Computed values

Formula  System  Functional  Remark  Result
heavily Tl-doped 4H-SiC (P6_3mc) with 6.25% substitution on the C sublattice (3.0×10²¹ cm⁻³)  periodically repeated neutral dopants, h site coordinated by 4 Si, r2SCAN lattice constants of the pristine host, site symmetry 3m, no SOC  LAK on r²SCAN geometries  not checked against measurements; the structure may be peculiar to so small a cell; another form is close in energy, and other methods may prefer it  band velocity ratio to the undoped crystal, valence band, unfolded from the dopant superlattice, at the one-hole-per-dopant level 0.73; spectral weight retained by the unfolded valence band at the level one hole per dopant would reach 63 %; Tl orbital weight in the valence band at E$_{F}$ for one hole per dopant 0.3 %; fraction of undoped valence-band states on the atom that the dopant replaces, at E$_{F}$ for one hole per dopant 4.6 %
the second intermediate in the aqueous cleavage of the Si-N bond of Si(NH2)(OH)2-N(SiH3)2 (a cluster model of silicon nitride) by OH⁻ with N(CH3)4⁺  3 further explicit waters, etchant at 1 mol/L, its parts already together, associative path; at this point: adduct  ωB97M-V/SMD//B3LYP-D4  -  Wiberg bond index (WBI) for the Si-N bond to the departing group 0.59; q$_{IAO}$(central Si) 1.79 e; q$_{IAO}$(leaving N) -1.32 e